First-principles data

With HSE06@PBE, we obtain for scheelite-type hafnium germanate a computed direct band gap of 5.951 eV.

As measured, La2Se3 (I-43d) has a band gap of 2.3 eV. Calculations on La2Se3 (space group R-3m) with DFT-LDA yield a computed direct band gap of 1.989 eV.

Calculations on orthorhombic ferrous disulfide (ε_biax = -1% in the (001) plane) with GGA-PBEsol yield a computed direct band gap of 1.375 eV.

With HSEsol, we obtain for a sheet of SbBiSeTe2 a computed direct band gap of 1.389 eV.